According to PBEsol, the (0001) surface of Co2AlGe2 (P-3m1) (9.4 Å film) has an electronic density of states near the Fermi level (within about 0.2 eV) of 0.432 states/eV per atom.